At the HSE06 level, Pt6ZnSb [P4/mmm] shows a density of states N(E) averaged over approximately EF ± 0.4 eV of 0.397 states/eV per atom.

According to GGA-PBEsol, the V_Ge[0] defect in Ge1 Si2 Ti6 [P31m, #157] (54 atoms/cell) has a density of states N(E) averaged over approximately EF ± 0.4 eV of 0.768 states/eV per atom.

According to r²SCAN, the Sc_Ta defect in A15 Ta3Au (4.17% Sc-doped) has a density of states N(E) averaged over approximately EF ± 0.4 eV of 1.011 states/eV per atom.

At the HSE06 level, a neutral Mg vacancy in MgYPd2 [P4/mmm] (32-atom cell) shows a density of states N(E) averaged over approximately EF ± 0.4 eV of 0.344 states/eV per atom.

At the r2SCAN+SOC level, IrRhCuSi [F-43m] (remark: doubtful: the average over energy may be far from the value at the Fermi level itself, and can even change the other way) shows a density of states N(E) averaged over approximately EF ± 0.4 eV of 0.403 states/eV per atom.

At the r²SCAN level, Pt1 Si1 Ta1 [Pnma, #62] shows a density of states N(E) averaged over approximately EF ± 0.4 eV of 0.480 states/eV per atom.

According to GGA-PBEsol, Bi substituting for Nb in NbS [P-3m1] (1 in 18) has a density of states N(E) averaged over approximately EF ± 0.4 eV of 0.605 states/eV per atom.

At the GGA-PBEsol level, Ta3Ti3WCo5 [Imm2] shows a density of states N(E) averaged over approximately EF ± 0.4 eV of 1.089 states/eV per atom, a spin polarisation of the electronic states near the Fermi level of 9.59 %, a highest spin moment of any atom of 0.839 Bohr magnetons and a mixing enthalpy with respect to Immm Ti6WCo5 and Immm Ta6WCo5 of 1.325 meV atom⁻¹.

At the rev-vdW-DF2 level, Cu substituting for Au in Nb3Au2 [I4/mmm] (1 in 10) shows a density of states N(E) averaged over approximately EF ± 0.4 eV of 0.662 states/eV per atom.

At the r²SCAN level, the N_i[0] defect in N1 W1 Zr1 [P4/nmm, #129] (24 atoms/cell) shows a density of states N(E) averaged over approximately EF ± 0.4 eV of 0.653 states/eV per atom.

At the HISS level, ordered Mg0.5Zn1.5Y [P-3m1, #164] shows a density of states N(E) averaged over approximately EF ± 0.4 eV of 0.391 states/eV per atom.

According to r²SCAN, a neutral C interstitial in Co8Ni [I4/mmm] (27-atom cell) has a density of states N(E) averaged over approximately EF ± 0.4 eV of 0.890 states/eV per atom, a spin polarisation of the electronic states near the Fermi level of -68.91 %, a cell spin magnetic moment of 43.95 Bohr magnetons and a highest spin moment of any atom of 1.972 Bohr magnetons.

According to GGA-PBEsol, the As_Si defect in Co1 Ni3 Si8 [Fmmm, #69] (1 of 16 replaced) has a density of states N(E) averaged over approximately EF ± 0.4 eV of 0.228 states/eV per atom.

At the GGA-PBEsol level, C substituting for N (site 4 of 6) in TiVW4N6 [Pm] (1 in 12) shows a density of states N(E) averaged over approximately EF ± 0.4 eV of 0.384 states/eV per atom.

At the LDA level, W substituting for Ta in TaNbSi3C5 [P3m1] (1 in 4) shows a density of states N(E) averaged over approximately EF ± 0.4 eV of 0.352 states/eV per atom.

At the rVV10 level, Ti3VTe8 [R-3m] shows a density of states N(E) averaged over approximately EF ± 0.4 eV of 0.630 states/eV per atom, a spin polarisation of the electronic states near the Fermi level of 24.26 % and a highest spin moment of any atom of 1.434 Bohr magnetons.

At the LDA level, the Sn_Ge[0] defect (site 6 of 7) in Ge13 Sn1 [Imm2, #44] (28 atoms/cell) shows a density of states N(E) averaged over approximately EF ± 0.4 eV of 0.037 states/eV per atom.

At the rVV10 level, a neutral Te-on-Se antisite (site 2 of 4) in TaMo3Se4Te4 [P1] (24-atom cell) (remark: doubtful: it relaxed to a cell whose proportions differ from the given one's by over 8%) shows a density of states N(E) averaged over approximately EF ± 0.4 eV of 0.341 states/eV per atom.

At the LAK level, In2 Pd1 [I4/mcm, #140] shows a density of states N(E) averaged over approximately EF ± 0.4 eV of 0.396 states/eV per atom.

According to r²SCAN, the Lu_Yb defect in cubic Yb4As3 (1 of 16 replaced) has a density of states N(E) averaged over approximately EF ± 0.4 eV of 0.530 states/eV per atom.

According to r²SCAN, BaRh4Si4 [I4/m] has a density of states N(E) averaged over approximately EF ± 0.4 eV of 0.324 states/eV per atom.

At the GGA-PBEsol level, Ta substituting for Nb in NbCo4Al [F-43m] (1 in 4) shows a density of states N(E) averaged over approximately EF ± 0.4 eV of 1.232 states/eV per atom, a spin polarisation of the electronic states near the Fermi level of -13.59 % and a highest spin moment of any atom of 0.303 Bohr magnetons.

At the r2SCAN+SOC level, Zr2Ir3In2 [R-3m] shows a density of states N(E) averaged over approximately EF ± 0.4 eV of 0.306 states/eV per atom.

According to HSE06, Ag1 Cu9 Pd2 Sn4 [Pm, #6] has a density of states N(E) averaged over approximately EF ± 0.4 eV of 0.236 states/eV per atom.